DFT results

Compound, Space group, Functional, E_f [eV/atom]
orthorhombic Ba₂CoIr₃As₄ (barium cobalt iridium arsenide), C222, DFT-r2SCAN, -0.73
monoclinic Y₆Sb₃AsSe₂, C2, PET-OMat-S (machine-learned potential), -1.45